First-principles data

Tc on Zr's site in monoclinic ZrO2 [P21/c] (charge +2, spin 1/2, about C1 symmetry, nucleus: O with 1 Tc at 1.81 Å and 2 Zr at 2.27 to 2.28 Å, 1.81 Å from the atom with the most spin) was studied in r²SCAN on HSE06 geometries, where its oxygen-17 quadrupole coupling constant (QCC) equals 5.03 MHz and its spin-up minus spin-down electron count in the atom's Voronoi cell equals 0.040 electrons. Within r²SCAN on HSE06 geometries, the V_Al-Zn_Al complex in corundum (alumina) (charge -2, spin 1, about C1 symmetry, nucleus: O with 2 Al at 1.85 to 1.90 Å and 1 Zn at 2.12 Å, 3.25 Å from the atom with the most spin) is found to have an oxygen-17 quadrupole coupling constant (QCC) of -12.1 MHz and a spin-up minus spin-down electron count in the atom's Voronoi cell of 0.688 electrons. Within r²SCAN on HSE06 geometries, C on O's site next to Nb on Hf's site in monoclinic HfO2 [P21/c] (charge 0, spin 1/2, on the O site with 4 Hf at a mean 2.20 Å, about C1 symmetry, nucleus: O with 3 Hf at 2.12 to 2.26 Å and 1 Nb at 2.30 Å, 2.61 Å from the atom with the most spin) (remark: this charge is never the stable one) is found to have an oxygen-17 quadrupole coupling constant (QCC) of -1.46 MHz and a spin-up minus spin-down electron count in the atom's Voronoi cell of 0.031 electrons. N on O's site next to Si on Hf's site in HfZrO4 [Pc] (polar orthorhombic phase, Hf and Zr in alternate (001) planes, charge +2, spin 1/2, on the O site with 2 Hf and 2 Zr at a mean 2.19 Å, about C1 symmetry, nucleus: O with 1 Hf at 2.07 Å and 2 Zr at 2.11 to 2.18 Å, 2.51 Å from the atom with the most spin) was studied in r²SCAN on HSE06 geometries, where its oxygen-17 quadrupole coupling constant (QCC) equals 1.02 MHz and its spin-up minus spin-down electron count in the atom's Voronoi cell equals 0.064 electrons. The point defect Ir_i in alpha-quartz silica (charge +2, spin 1/2, about C1 symmetry, nucleus: O with 2 Si at 1.63 to 1.66 Å and 1 Ir at 2.47 Å, 2.47 Å from the atom with the most spin) was studied in PBEsol on HSE06 geometries (remark: the sign means little, as η is near 1), where its oxygen-17 quadrupole coupling constant (QCC) equals 4.74 MHz. Within PBEsol on HSE06 geometries, Fe on Ge's site in rutile GeO2 [P42/mnm] (charge -1, spin 5/2, about D2h symmetry, nucleus: O with 2 Ge at 1.84 to 1.85 Å and 1 Fe at 1.96 Å, 1.96 Å from the atom with the most spin, mean of 4 alike) (remark: the sign means little, as η is near 1) is found to have an oxygen-17 quadrupole coupling constant (QCC) of 5.92 MHz. Within r²SCAN on HSE06 geometries, the O_i-Al_La complex in hexagonal lanthanum oxide (charge +1, spin 1/2, about C1 symmetry, nucleus: O with 4 La at 2.36 to 2.41 Å and 1 O at 2.71 Å, 2.71 Å from the atom with the most spin) is found to have an oxygen-17 quadrupole coupling constant (QCC) of -0.49 MHz and a spin-up minus spin-down electron count in the atom's Voronoi cell of 0.044 electrons. Os on Sn's site in rutile SnO2 [P42/mnm] (charge +1, spin 3/2, about D2h symmetry, nucleus: O with 1 Os at 1.98 Å and 2 Sn at 2.12 Å, 1.98 Å from the atom with the most spin, mean of 2 alike) was studied in r²SCAN on HSE06 geometries, where its oxygen-17 quadrupole coupling constant (QCC) equals 6.12 MHz and its spin-up minus spin-down electron count in the atom's Voronoi cell equals 0.118 electrons. Within r²SCAN on HSE06 geometries, the H_i-Ti_Hf complex in zircon-type hafnium silicate (charge 0, spin 1/2, about C1 symmetry, nucleus: O with 1 H at 0.98 Å, 1 Si at 1.69 Å, 1 Ti at 2.28 Å and 1 Hf at 2.44 Å, 2.28 Å from the atom with the most spin) is found to have an oxygen-17 quadrupole coupling constant (QCC) of -6.03 MHz and a spin-up minus spin-down electron count in the atom's Voronoi cell of 0.006 electrons. Bi on Ga's site in β-Ga2O3 [C2/m] (charge +1, spin 1/2, on the Ga site with 6 O at a mean 2.00 Å, about Cs symmetry, nucleus: O with 3 Ga at 1.89 to 2.13 Å and 1 Bi at 2.20 Å, 2.2 Å from the atom with the most spin) was studied in DD-PBE0 on HSE06 geometries (remark: the sign means little, as η is near 1), where its oxygen-17 quadrupole coupling constant (QCC) equals -1.85 MHz. Within r²SCAN on HSE06 geometries, the point defect Ir_Ti in antiferrodistortive strontium titanate (charge 0, spin 1/2, about C1 symmetry, nucleus: O with 2 Ti at 1.88 to 2.03 Å and 2 Sr at 2.67 to 2.69 Å, 4.44 Å from the atom with the most spin) (remark: some of the distortion may be the host's own) is found to have an oxygen-17 quadrupole coupling constant (QCC) of -0.77 MHz and a spin-up minus spin-down electron count in the atom's Voronoi cell of 0.009 electrons.